{"compound": "reactant complex of the gas-phase ligand exchange WH2Cp2 + Al(N(CH3)2)3 → WH(N(CH3)2)Cp2 + AlH(N(CH3)2)2", "system": "S = 0", "method": "ωB97X-D3(BJ)", "W–H separation for the bond that undergoes scission in the reaction [Å]": 1.69, "MBO(W–H) for the bond broken during the reaction": 0.72, "Al–N separation for the bond that undergoes scission in the reaction [Å]": 1.83, "MBO(Al–N) for the bond broken during the reaction": 1.03, "distance between the W and N atoms that become bonded in the reaction [Å]": 3.82, "bond order (Mayer) of the W–N bond formed on going from reactants to products": 0.00}